First-principles data

Calculations on LaPt2Au2 (Immm) with PBEsol yield an average bond length from Pt to its 9 closest atoms of 2.894 Å.
Calculations on La8Pt5AuPb2 (Fmm2) with r2SCAN yield an average bond length from Pt to its 9 closest atoms of 3.171 Å.
With PBEsol, we obtain for LaPt3Au (Imm2) an average bond length from Pt to its 9 closest atoms of 2.867 Å.